DFT results

the reaction CH3C(CH3)O* → CH3CCH3* + O* on Si-terminated C49-TiSi2(021) (axes a < c < b)
functional: harmonic transition-state theory on r2SCAN+rVV10//rev-vdW-DF2
remark: the same calculation in rev-vdW-DF2 missed its lab check on barriers; the surface itself rearranges
log10(kf/s⁻¹) at 200 °C: 8.6
log10(kf/s⁻¹) at 300 °C: 9.5
log10(kf/s⁻¹) at 400 °C: 10.1

AlBrI* on Al-terminated Al3Ta(110)
functional: r2SCAN+rVV10//rev-vdW-DF2
remark: the same calculation in rev-vdW-DF2 missed its lab check
formation energy relative to Al(s), HBr(g), HI(g) and H2(g): -3.50 eV

conversion of surface-bound cyclo[CH(O)CHCHCHCH] to cyclo[CCHCH(O)CHCH] by O adatoms, with OH* as co-product, on Ir(211)
functional: harmonic transition-state theory on RPBE//rev-vdW-DF2
remark: a much lower path may exist
log₁₀(k1/s⁻¹), forward step, per site with θ = 1 for each adsorbed reactant, T = 200 °C: -12.2
log₁₀(k1/s⁻¹), forward step, per site with θ = 1 for each adsorbed reactant, T = 300 °C: -7.8
log₁₀(k1/s⁻¹), forward step, per site with θ = 1 for each adsorbed reactant, T = 400 °C: -4.7
common logarithm of the rate constant of the back reaction in s⁻¹ per site, at 300 °C and unit coverages: -1.4

Ge-I, Cl interstitial defect (Cl_{i}), lowest-energy state along the hop path
functional: r²SCAN
remark: a rival form or path lies close; this method missed its lab check
V_rel (q = +1, EF = VBM): 28.4 Å³
relaxation volume in charge state +1 with the Fermi level at the conduction band minimum: 35.9 Å³

amorphous SiO2 with 4.1 Si-CH3 per nm², etch step (*O)3Si(CH3) + HF(g) + H2O(g) → (*O)2SiF(CH3) + *OH + H2O(g) (HF breaking the Si-O back bond, with H2O as the proton's relay), at the Si that starts bonded to O at 1.62, O at 1.64, O at 1.67 and C at 1.85 Å, whose 1.62 Å bond breaks, 1.45 nm² cell
functional: r2SCAN+rVV10
remark: one patch of a glass that a learned potential made; one site of one small amorphous model
slab HOMO energy vs. vacuum before the reaction step: -7.25 eV
E_LUMO − E_vac of the slab before reaction: -1.11 eV
outward dipole moment of the cell at the TS relative to the unreacted surface: -0.03 e Å

bare Mo(110) surface, B atom (in BH2; bonded to 2 H, and to 4 Mo of the surface) of the adsorbed product of the step BH3 → BH2* + H*, at a coverage of 0.89/nm²
functional: PBEsol ΔSCF on r2SCAN+rVV10 geometries
remark: not checked against measurements; the product may have lower forms
ΔEB(B 1s) relative to B bound to 3 H in BH3(g), with the adsorbate-free work function φ added to the Fermi-referenced EB: -4.96 eV

N(CH3)3 transfer from adsorbed Al(N(CH3)3) to the Cu(111) surface leaving a bare Al adatom
functional: r2SCAN+rVV10//rev-vdW-DF2
remark: the same calculation in rev-vdW-DF2 missed its lab check
activation energy from the adsorbed reactant: 0.99 eV

AbA CaC AbA polytype of 3-layer H-MoTe2, stacking read from the bottom up, capitals denote anions, doped in a symmetric double-gate geometry, carrier temperature 300 K, ions clamped, steps taken as upper minus lower vacuum after extrapolating each to halfway between the outermost atomic planes
functional: rev-vdW-DF2
remark: the same calculation in r2SCAN+rVV10 missed its lab check
out-of-plane potential step at hole sheet concentration ps = 3×10¹³ cm⁻²: 0.0 mV
out-of-plane potential step at hole sheet concentration ps = 1×10¹³ cm⁻²: 0.0 mV
out-of-plane potential step at hole sheet concentration ps = 0.3×10¹³ cm⁻²: 0.0 mV
potential step at zero carrier density: 0.0 mV
potential step at an electron density of 0.3×10¹³ cm⁻²: 0.0 mV
potential step at an electron density of 1×10¹³ cm⁻²: 0.0 mV

gaseous Zn(hmds)2, hmds: bis(trimethylsilyl)amido
functional: PBE0-D3(BJ)
molecular dipole moment: 0.02 D
energy of the highest occupied molecular orbital: -6.71 eV
theoretical HOMO–LUMO gap: 6.23 eV
zero-point energy (ZPE): 1198.8 kJ mol⁻¹
standard absolute molar entropy, 298 K: 867 J/(mol K)
harmonic IR peak position of the most intense band: 907 cm⁻¹

wurtzite-structure AlN with 16.7% of its cation sites occupied by Lu, (0001) film, εxx = εyy = 0%, single SQS cell (Al40Lu8N48), lowest unconstrained switching pathway found, 48 f.u. switched
functional: GGA-PBEsol
remark: not checked against measurements
transition-state energy for polarization switching, relative to the initial polar state: 75.2 meV per formula unit

bare W(110) surface, surface W atom (bonded to H and 10 W, and to 2 C of the adsorbate; 0.1 Å above the adsorbate-free surface's top heavy atom) beside reacted ZnEt2 (split into C2H5Zn (on W) and C2H5 (on W)), at a coverage of 0.88/nm²
functional: r2SCAN+rVV10
remark: other products may be lower
d_W-H: 2.05 Å
shortest W–W bond length: 2.74 Å
largest bond length d(W–W): 3.18 Å
distance from W to the nearest C atom of the adsorbate: 2.26 Å
maximum bond length r_max(W–C_ads): 2.52 Å

melt-quenched amorphous InGaZnO4 (quench rate 3 K/ps), Zn atom (neighbours O at 1.95, 2.00, 2.02 and 2.12 Å; nearest metal Zn at 2.80 Å; 1.88 Å from the defect) at an O vacancy (charge +1; the missing O was bonded to 1 In, 1 Ga and 2 Zn; nearest metals Ga at 1.8 Å, Zn at 1.9 Å, In at 2.5 Å, Zn at 2.8 Å and Ga at 3.6 Å)
functional: r²SCAN
remark: not checked against measurements; a learned potential made the glass; it may ionize in a larger cell; the isotropic part lacks core polarization; this form is never the stable one in HSE06
a_iso(⁶⁷Zn): 42.4 MHz
⁶⁷Zn hyperfine principal value (smallest in magnitude): 38.2 MHz
principal ⁶⁷Zn hyperfine coupling constant of intermediate magnitude: 41.5 MHz
largest-magnitude ⁶⁷Zn A-tensor principal component: 47.4 MHz

bare Rh(111) surface, surface Rh atom (bonded to H and 9 Rh; level with the adsorbate-free surface's top heavy atom; one of 4 alike) beside reacted SiH3 (split into SiH (on Rh) and 2 × H (on Rh)), at a coverage of 1.01/nm²
functional: r2SCAN on r2SCAN+rVV10 geometries
remark: other products may be lower
Bader effective charge of rhodium in the ground state: 0.00 e
Bader charge of Rh with the core hole (hole charge included): -0.12 e

single Ir atom on free-standing monolayer 1H-MoS2 with one S of the top layer substituted by O
functional: HSE06+rVV10 on r2SCAN+rVV10 geometries
remark: not checked against measurements
energy barrier for penetration through the sheet from above, measured from the landing site: 2.04 eV
activation energy for passing through the sheet from below, starting from the landing site: 2.61 eV

amorphous indium zinc oxide with an atomic In:Zn ratio of 1:1, Zn atom (neighbours O at 1.96, 2.02 and 2.04 Å; nearest metal Zn at 2.78 Å; 1.72 Å from the defect) with the most spin in its sphere at an O vacancy (charge +1; the missing O was bonded to 1 In and 2 Zn; nearest metals Zn at 1.7 Å, Zn at 1.9 Å, In at 2.4 Å, In at 3.4 Å and Zn at 3.6 Å)
functional: r²SCAN
remark: a learned potential made the glass; it may ionize in a larger cell; this form is never the stable one in HSE06
s-channel spin population in the atom's projector augmented-wave sphere: 0.083 electrons
np↑ − np↓ within the atomic PAW sphere: 0.065 electrons
nd↑ − nd↓ in the atom's PAW sphere: -0.005 electrons

gas-phase reaction Ga(CF3)Cl2 → GaCl2 + CF3
functional: PBE0-D3(BJ)
Ga-C internuclear distance to the outgoing ligand in the undissociated reactant: 2.012 Å
Wiberg-Mayer bond order to the leaving group (total): 0.75
compliance-based force constant of the bond that breaks: 211 N/m
Bader charge of the leaving ligand in the reactant: -0.42 e
bond snapping energy (electronic, unrelaxed fragments): 283 kJ mol⁻¹